Computed values

PBEsol ΔSCF on r2SCAN geometries predicts that an O atom (bonded to 1 Si at 1.61 Å and 1 Hf at 2.00 Å with an angle of 141°; bonded to the added Si; 4.1 Å into the monoclinic HfO2(010) from the electrode's outer plane) at Si on Hf's site (3.1 Å into the monoclinic HfO2(010) from the electrode's outer plane) in a stack of m-phase HfO2(010) film between TiN(001) contacts (remark: atoms' shifts narrowly missed their lab check; one small model of the interface; the stack has a lower, rebuilt form; includes a wider rearrangement of the stack) has an O 1s chemical shift relative to the same atom in the absence of the defect of 1.26 eV, an O 1s binding-energy shift excluding final-state screening, vs. the same atom with no defect of 0.65 eV and a final-state contribution to the O 1s core-level shift relative to the same atom without the defect of 0.61 eV.